First-principles data

At the HSE06-D3(BJ)//r2SCAN+rVV10 with a ωB97M-V cluster correction level, the reaction N-Ta(NH2)2(NMe2)2* + NH3 → N-Ta(NH2)3(NMe2)* + HNMe2 (co-reactant's ligand exchange; following N-H* + Ta(NMe2)5 → N-Ta(NMe2)4* + HNMe2 and then N-Ta(NMe2)4* + NH3 → N-Ta(NH2)(NMe2)3* + HNMe2 and then N-Ta(NH2)(NMe2)3* + NH3 → N-Ta(NH2)2(NMe2)2* + HNMe2; the grafted Ta is bonded to one NH of the surface) on (0001) surface of β-Si3N4 covered with NH2 (6.0 nm⁻²) and NH (6.0 nm⁻²) (1.50 nm² surface cell) (remark: not checked against measurements; includes a rearrangement after desorption) shows a desorption energy of the gas-phase product of -0.09 eV.